DFT results

Within r²SCAN+rVV10, Al on Ge's site in cristobalite-like GeSe2 [I-42d] is found to have a minimum Al–Se interatomic distance in charge state 0 of 2.36 angstrom, a Δr(Al) from the lattice site, q = 0 of 0.16 angstrom, a minimum Al–Se interatomic distance in charge state -1 of 2.38 angstrom and a Δr(Al) from the lattice site, q = -1 of 0.00 angstrom.